UOICl (space group R3m) by r²SCAN+rVV10 => layer step in vacuum level 0.09 eV, layer net moment 2 μB per formula unit, layer thickness between outermost nuclei 4.19 Å, layer strain when freed 0.0 %, layer spacing in the crystal 7.39 Å, shortest contact between layers 3.87 Å
Nd$_2$BC (space group C2/m) by r²SCAN+rVV10 (remark: 4f levels left out) => exfoliation energy 82.5 meV/Å², exfoliation energy 271 meV/atom, layer states at Fermi level 0.54 per eV per atom, layer work function 3.22 eV, layer net moment without 4f moments 0.84 μB per formula unit
BaSm<sub>2</sub>PtO<sub>5</sub> (space group P4/mbm), (1 0 0) surface plane, terminated by Sm over 2 O, from the bulk band edges by r2SCAN (remark: 4f levels left out) => electron affinity 0.59 eV
orthorhombic CaCsI$_3$ (space group Pnma), (010) slab, terminated by I over Ca, from the bulk band edges by r²SCAN+rVV10 => ionization potential 6.44 eV
NbSe$_2$Cl$_2$ (space group P$\bar{1}$), $\mathrm{V_{Nb}}$, in the growth that favours it most by r²SCAN+rVV10 with HSE06 band edges (remark: further charges may be stable) => formation energy with Fermi level in mid gap 1.48 eV
MgCu4Sn (space group F-43m), (111) surface, ending in half a plane of Sn over Cu by r2SCAN => work function 4.27 eV
wurtz-kesterite SnZnLi$_2$Se$_4$, $\mathrm{Sn_{Zn}}$ by r²SCAN with HSE06 band edges => unpaired electrons (charge +2) 0.00, unpaired electrons (charge +1) 1, unpaired electrons (charge 0) 0.00, unpaired electrons (charge -1) 1, unpaired electrons (charge -2) 0.00
Pt$_2$PdY (space group P4/mmm), (100) slab, terminated by a half-occupied layer of PdPt over YPt by r2SCAN => surface energy 1.87 J/m2